Calculated properties

- rubidium molybdenum oxide (Rb2Mo3O10) in C2/c: DD-r2SCANH with spin-orbit coupling DD-r2SCANH minimum direct gap minus fundamental gap 0.05 eV
- Al2N2O3SiSr in P212121: DD-r2SCANH with spin-orbit coupling DD-r2SCANH minimum direct gap minus fundamental gap 0.00 eV
- Hg2Nb2O7 pyrochlore: DD-r2SCANH with spin-orbit coupling DD-r2SCANH minimum direct gap minus fundamental gap 0.61 eV
- silver cadmium gallium telluride (AgCd2GaTe4) in I-4: DD-r2SCANH with spin-orbit coupling DD-r2SCANH minimum direct gap minus fundamental gap 0.00 eV
- barium zirconium oxide (Ba4Zr3O10) in I4/mmm: DD-r2SCANH with spin-orbit coupling DD-r2SCANH minimum direct gap minus fundamental gap 0.16 eV
- magnesium vanadium oxide (Mg2V2O7) in C2/c: DD-r2SCANH DD-r2SCANH minimum direct gap minus fundamental gap 0.12 eV
- orthorhombic N2SnZn in Pna21: DD-r2SCANH with spin-orbit coupling DD-r2SCANH minimum direct gap minus fundamental gap 0.00 eV
- Ta3N5 in Cmcm: DD-r2SCANH with spin-orbit coupling DD-r2SCANH minimum direct gap minus fundamental gap 0.21 eV
- K2NiF4-type O4Sr2Ti: DD-r2SCANH with spin-orbit coupling DD-r2SCANH minimum direct gap minus fundamental gap 0.16 eV
- RbCuPdS5 in P21/m: DD-r2SCANH with spin-orbit coupling DD-r2SCANH minimum direct gap minus fundamental gap 0.05 eV
- AsS6Sb3 in Pmc21: DD-r2SCANH with spin-orbit coupling DD-r2SCANH minimum direct gap minus fundamental gap 0.00 eV
- thorium titanium oxide (ThTi2O6) in C2/c: DD-r2SCANH with spin-orbit coupling DD-r2SCANH minimum direct gap minus fundamental gap 0.14 eV